Q: What does DFT (PBEsol) give for a (100)-oriented film of sodium zinc antimonide (NaZnSb) (about 11 Å thick, with K for the outermost Na)?
A: The work function is 2.85 eV.

Task: estimate the hybrid DFT (HSE06) result for a two-dimensional (2D) nanosheet of carbon (C) [R-3m] (3 layers) (remark: doubtful).
Answer: work function 4.34 eV
Experimentally, C (graphene) has a work function of 4.5 eV (monolayer, undoped).

Q: What does DFT (PBE) give for MgCa(11-20) surface [R-3m] (7.4 Å film)?
A: The work function is 2.66 eV.

Task: estimate the DFT (PBE) result for Mg2Li(10-10) surface [R32] (9.5 Å film).
Answer: work function 3.28 eV

Q: What does DFT (PBEsol) give for a (001)-oriented film of thorium monoantimonide (ThSb) (about 13 Å thick, with As for the outermost Sb)?
A: The work function is 3.23 eV.

Task: estimate the DFT (PBEsol) result for the (001) surface of rock-salt VC [Fm-3m] (4.2 Å film).
Answer: work function 4.03 eV
Measurements on VC (Fm-3m) find a work function of 3.85 eV (298 K).

Task: estimate the DFT (PBE) result for the (010) surface of TiNbSi4 [Amm2] (3.6 Å film).
Answer: work function 4.66 eV

Q: What does DFT (PBE) give for the (100) facet of gold (Au) [I4/mmm] (15.2 Å film)?
A: The work function is 4.88 eV.
In the lab, Au (fcc, Fm-3m) shows a work function of 5.22 eV (single crystal, (100) face).

Task: estimate the DFT (r2SCAN) result for the (10-11) surface of ThCu2 [P6/mmm] (10.1 Å film).
Answer: work function 3.14 eV

Task: estimate the DFT (PBEsol) result for L11 CuPt(11-20) surface [R-3m] (5.4 Å film).
Answer: work function 5.17 eV

Task: estimate the DFT (r2SCAN) result for Sb substituting for Te (Sb_Te) (4-fold site) in a sheet of lanthanum tritelluride (LaTe3) (1 in 24) (remark: doubtful).
Answer: work function 5.68 eV

Q: What does DFT (PBEsol) give for the (10-10) surface of PdCo2 [P63/mmc] (14.5 Å film)?
A: The work function is 4.34 eV.

Q: What does DFT (PBE) give for C49 zirconium disilicide(001) surface (7.3 Å film)?
A: The work function is 4.35 eV.
When ZrSi2 (Cmcm) is measured, the work function is 3.8 eV (298 K).

Task: estimate the DFT-LDA result for the (100) surface of HfMoN2 [Pnnm] (5.0 Å film).
Answer: work function 4.11 eV

Q: What does DFT (PBE) give for the (001) facet of nickel monoboride (NiB) [Cmcm] (8.9 Å film)?
A: The work function is 5.15 eV.

Task: estimate the DFT (PBEsol) result for CuAu-type NiPt(110) surface (5.7 Å film).
Answer: work function 5.50 eV

Task: estimate the DFT (r2SCAN) result for a two-dimensional (2D) nanosheet of TaHfSe4.
Answer: work function 4.96 eV

Q: What does DFT (PBEsol) give for NiCo2Si6(100) surface [I4/mmm] (5.6 Å film)?
A: The work function is 4.95 eV.

Q: What does DFT (PBEsol) give for the (010) surface of TaNb [Cmmm] (18.5 Å film)?
A: The work function is 4.71 eV.

Task: estimate the DFT (PBEsol) result for MoTiSi4(110) surface [F222] (8.2 Å film).
Answer: work function 4.13 eV

Q: What does DFT (PBEsol) give for a (100) film of ZrTiSi2 (about 10 Å thick (on the ordered crystal's own axes))?
A: The work function is 3.64 eV.

Task: estimate the DFT (PBE) result for AlZr2N(10-10) surface [P63/mmc] (5.6 Å film).
Answer: work function 4.06 eV

Q: What does DFT (PBE) give for Al2CuMg(001) surface [Cmcm] (14.1 Å film)?
A: The work function is 4.24 eV.

Q: What does WC give for the (010) surface of Pt2AuAg [C2/m] (8.4 Å film)?
A: The work function is 4.77 eV.

Task: estimate the DFT (r2SCAN) result for a (111)-oriented film of Pt3Gd (about 9 Å thick, with Zr for the outermost Gd).
Answer: work function 5.15 eV

Q: What does optB86b-vdW give for Mo2W(001) surface [Fmmm] (20.0 Å film)?
A: The work function is 4.72 eV.

Task: estimate the DFT (PBE) result for a (100)-oriented film of nickel germanide (NiGe) (about 8 Å thick).
Answer: work function 4.45 eV

Q: What does DFT (PBEsol) give for SnPb(100) surface [Pmma] (11.8 Å film)?
A: The work function is 4.23 eV.

Q: What does DFT (PBEsol) give for Au2La(10-11) surface [P6/mmm] (5.4 Å film)?
A: The work function is 3.42 eV.

Q: What does PW91 give for CSi7(010) surface [Cm] (5.4 Å film)?
A: The work function is 4.92 eV.

Task: estimate the rev-vdW-DF2 result for a (11-20)-oriented film of hafnium diboride (HfB2) (about 8 Å thick).
Answer: work function 4.65 eV

Q: What does PBE+D3(BJ) give for a two-dimensional (2D) nanosheet of WNbS2Se2 [Pm] (2 layers)?
A: The work function is 5.55 eV.